{"compound": "B33 PtHf", "method": "r2SCAN", "minimum optical phonon frequency ω_min at the Γ point (imaginary modes negative) [cm^-1]": 89.75}
{"compound": "indium(I) iodide (InI)", "system": "nanosheet, +1% uniaxial strain in its plane, at right angles to a shortest lattice vector", "method": "PET-OMAD-S (machine-learned potential)", "minimum optical phonon frequency ω_min at the Γ point (imaginary modes negative) [cm^-1]": 25.03}
{"compound": "wurtzite zinc telluride", "space_group": "P63mc", "method": "PBE", "minimum optical phonon frequency ω_min at the Γ point (imaginary modes negative) [cm^-1]": 41.75}
{"compound": "Mo-V-Al compound MoVAl", "space_group": "I4mm", "method": "PET-OMat-S (machine-learned potential)", "minimum optical phonon frequency ω_min at the Γ point (imaginary modes negative) [cm^-1]": 191.5}